Computed values

* Hf5S8Se2 in P-3m1, I_Se defect, sublattice concentration 1/6: LDA (remark: doubtful) total spin magnetic moment of the cell 0.426 Bohr magnetons, maximum site-projected spin moment 0.064 Bohr magnetons
* B1 sodium fluoride, neutral H_i defect, 32-atom host supercell: r2SCAN total spin magnetic moment of the cell 1 Bohr magnetons, maximum site-projected spin moment 0.265 Bohr magnetons
* yttrium orthoaluminate in R32, Sn_Al defect, sublattice concentration 1/8: PBEsol total spin magnetic moment of the cell 1 Bohr magnetons, maximum site-projected spin moment 0.149 Bohr magnetons
* ZnSiN2 in R3m, B substituting for Si, 25% B: PBE (remark: doubtful) total spin magnetic moment of the cell 0.166 Bohr magnetons, maximum site-projected spin moment 0.021 Bohr magnetons
* MgScGaO4 in R3m, Pb substituting for Ga, 1 in 4: SCAN total spin magnetic moment of the cell 0.912 Bohr magnetons, maximum site-projected spin moment 0.190 Bohr magnetons
* Al2Ga3As5 in P1, neutral Vac_As defect (site 3 of 5), 30-atom host supercell: optB86b-vdW (remark: doubtful: the moment doesn't fit the electron count, so bands are partly filled on this k-mesh) total spin magnetic moment of the cell 0.778 Bohr magnetons, maximum site-projected spin moment 0.051 Bohr magnetons
* Na4PBr in R-3m, Te substituting for Br, 1 in 4: LDA (remark: doubtful) total spin magnetic moment of the cell 0.001 Bohr magnetons, maximum site-projected spin moment 0.000 Bohr magnetons
* B20 cobalt monosilicide, Fe_Co defect, 25% Fe doping: r2SCAN total spin magnetic moment of the cell 3 Bohr magnetons, maximum site-projected spin moment 1.265 Bohr magnetons
* molybdenum disulphide, Fe_Mo defect in a sheet, 8.33% Fe doping: LDA total spin magnetic moment of the cell 1.999 Bohr magnetons, maximum site-projected spin moment 1.075 Bohr magnetons
* Ba2ScTaO6 in P4/mmm, neutral Ba vacancy, 30-atom cell: r2SCAN total spin magnetic moment of the cell 2 Bohr magnetons, maximum site-projected spin moment 0.322 Bohr magnetons
* GeSi2N4 in Pm, C_N defect (site 4 of 8), 6.25% C doping: PW91 total spin magnetic moment of the cell 1 Bohr magnetons, maximum site-projected spin moment 0.230 Bohr magnetons
* zinc sulphide in P3m1, In_Zn defect, sublattice concentration 1/18: PBE (remark: doubtful) total spin magnetic moment of the cell 0.926 Bohr magnetons
* AlIn3P2Sb2 in R3m, neutral Vac_Al defect, 32-atom host supercell: PBE (remark: doubtful) total spin magnetic moment of the cell 0.000 Bohr magnetons, maximum site-projected spin moment 0.000 Bohr magnetons
* Cd5S4Se in Cm, Mn substituting for Cd (site 3 of 5), 1 in 15: PBEsol total spin magnetic moment of the cell 5.001 Bohr magnetons, maximum site-projected spin moment 4.165 Bohr magnetons
* cotunnite (lead(II) chloride) in Pnma, Sb_Pb defect, 25% Sb doping: PBE (remark: doubtful) total spin magnetic moment of the cell 0.200 Bohr magnetons, maximum site-projected spin moment 0.062 Bohr magnetons
* B1 lithium fluoride, neutral Vac_Li defect, 54-atom host supercell: PBEsol total spin magnetic moment of the cell 1 Bohr magnetons, maximum site-projected spin moment 0.086 Bohr magnetons
* GaAl3In4Se12 in R3, neutral Vac_In defect (site 3 of 4), 40-atom host supercell: PBE (remark: doubtful: the moment doesn't fit the electron count, so bands are partly filled on this k-mesh) total spin magnetic moment of the cell 1.296 Bohr magnetons, maximum site-projected spin moment 0.131 Bohr magnetons
* CaGa4O7 in C2/c, neutral Ga vacancy (site 1 of 2), 24-atom cell: PBE (remark: doubtful) total spin magnetic moment of the cell 3 Bohr magnetons
* germanium(IV) nitride in I-43d, C_N defect, 12.5% C doping: r²SCAN+D3(BJ) (remark: doubtful) total spin magnetic moment of the cell 1 Bohr magnetons, maximum site-projected spin moment 0.472 Bohr magnetons
* GeSi3 in P3m1, neutral Vac_Ge defect, 36-atom host supercell: LDA (remark: doubtful) total spin magnetic moment of the cell 0.499 Bohr magnetons, maximum site-projected spin moment 0.250 Bohr magnetons
* N-melilite La2Si3N4O3, B_Si defect (next to 4 N), 8.33% B doping: WC total spin magnetic moment of the cell 1 Bohr magnetons, maximum site-projected spin moment 0.125 Bohr magnetons
* Hf3Zr3N4O6 in Cm, C substituting for N (site 4 of 4), 1 in 8: PBE total spin magnetic moment of the cell 1 Bohr magnetons, maximum site-projected spin moment 0.371 Bohr magnetons
* SnInAuPd2 in P3m1, Fe_Pd defect (next to 3 Au, 2 In, 3 Pd and 3 Sn), sublattice concentration 1/12: WC (remark: doubtful) total spin magnetic moment of the cell 2.268 Bohr magnetons
* K6BiSbS8 in Cm, Sr substituting for K (site 1 of 4), 16.7% Sr: r2SCAN total spin magnetic moment of the cell 1 Bohr magnetons, maximum site-projected spin moment 0.149 Bohr magnetons